Computed values

Task: estimate the RPBE//r²SCAN+rVV10 result for the reaction Ni* + 2 F* + 2 SiI4(g) → Ni vacancy + NiI2(g) + 2 SiFI3(g) at a top Ni atom (originally bonded to 5 F) on NiF2 (110) (lateral cell area of 1.20 nm²) (remark: r2SCAN+rVV10 missed its lab check on which materials etch).
Answer: ΔE_rxn per atom removed (overall reaction) 0.07 eV

Q: What does rev-vdW-DF2//r²SCAN+rVV10 give for the reaction Zr* + 4 F* + 4 HI(g) → Zr vacancy + ZrI4(g) + 4 HF(g) at a top Zr atom (originally bonded to 6 F) on β-ZrF4 (-111) facet (lateral cell area of 1.80 nm²) (remark: r2SCAN+rVV10 missed its lab check on which materials etch)?
A: The ΔE_rxn per atom removed (overall reaction) is 3.34 eV.

Q: What does rev-vdW-DF2//r²SCAN+rVV10 give for the reaction Al* + 3 F* + THF(g) → Al vacancy + AlF3(THF)(g) at a top Al atom (originally bonded to 6 F) on 6-fold site of α-AlF3(01-12) (lateral cell area of 1.92 nm²) (remark: not checked against measurements)?
A: The ΔE_rxn per atom removed (overall reaction) is 3.21 eV.

Q: What does HSE06-D3(BJ)//r²SCAN+rVV10 give for the reaction Sn* + 4 F* + NH3(g) → Sn vacancy + SnF4(NH3)(g) at a top Sn atom (originally bonded to 5 O and 1 F) on fluorinated rutile SnO2(110), with 9.3 F per nm² (1.29 nm² cell) (remark: not checked against measurements; sensitive to the slab's thickness)?
A: The ΔE_rxn per atom removed (overall reaction) is 4.46 eV.

Q: What does rev-vdW-DF2//r²SCAN+rVV10 give for the etch reaction GaF3(s) + 2 H2(g) → GaH2F(g) + 2 HF(g) of solid GaF3 (R-3c) (remark: only r2SCAN+rVV10 has a lab check's verdict)?
A: The ΔE_rxn per atom removed (overall reaction) is 3.16 eV.

Task: estimate the ωB97M-V//r²SCAN+rVV10 result for the etch reaction CrF3(s) + HCl(g) → CrF2Cl(g) + HF(g) of solid CrF3 (R-3c) (remark: only r2SCAN+rVV10 has a lab check's verdict).
Answer: ΔE_rxn per atom removed (overall reaction) 3.55 eV

Task: estimate the HSE06-D3(BJ)//r²SCAN+rVV10 result for the reaction Zr* + 4 F* + 3 HI(g) → Zr vacancy + ZrFI3(g) + 3 HF(g) at a top Zr atom (originally bonded to 6 F; already out on the surface, 6.4 Å from its lattice site) on surface-fluorinated monoclinic ZrO2(-111) (F coverage: 18.0 atoms/nm²) (1.33 nm² supercell with the surface rebuilt) (remark: r2SCAN+rVV10 missed its lab check on which materials etch; the surface has many rebuilt forms, and lower ones may exist; the surface is metastable, as it has a lower form).
Answer: ΔE_rxn per atom removed (overall reaction) 3.08 eV

Q: What does HSE06-D3(BJ)//r²SCAN+rVV10 give for the etch reaction MnCl2(s) + NH3(g) → MnCl(NH2)(g) + HCl(g) of solid MnCl2 (R-3m) (remark: only r2SCAN+rVV10 has a lab check's verdict)?
A: The ΔE_rxn per atom removed (overall reaction) is 3.76 eV.

Q: What does HSE06-D3(BJ)//r²SCAN+rVV10 give for the reaction Al* + 3 F* + 3 NH3(g) → Al vacancy + Al(NH2)3(g) + 3 HF(g) at a top Al atom (originally bonded to 3 O and 3 F) on fluorinated α-Al2O3(0001), with 15.3 F per nm² (1.37 nm² cell) (remark: r2SCAN+rVV10 missed its lab check on which materials etch)?
A: The ΔE_rxn per atom removed (overall reaction) is 7.46 eV.

Q: What does r²SCAN+rVV10 give for the etch reaction CuCl(s) + CH3SH(g) → Cu(SCH3)(g) + HCl(g) of solid CuCl (F-43m)?
A: The ΔE_rxn per atom removed (overall reaction) is 2.98 eV.

Q: What does HSE06-D3(BJ)//r²SCAN+rVV10 give for the reaction Zn* + 2 F* + 2 THF(g) → Zn vacancy + ZnF2(THF)2(g) at a top Zn atom (originally bonded to 5 F) on ZnF2 (110) (lateral cell area of 1.65 nm²) (remark: not checked against measurements)?
A: The ΔE_rxn per atom removed (overall reaction) is 2.08 eV.

Q: What does HSE06-D3(BJ)//r²SCAN+rVV10 give for the reaction Sn* + 4 F* + 4 Ga(NMe2)3(g) → Sn vacancy + Sn(NMe2)4(g) + 4 GaF(NMe2)2(g) at a top Sn atom (originally bonded to 6 F) on SnF4(001) (1.65 nm² cell) (remark: r2SCAN+rVV10 missed its lab check on which materials etch)?
A: The ΔE_rxn per atom removed (overall reaction) is 3.34 eV.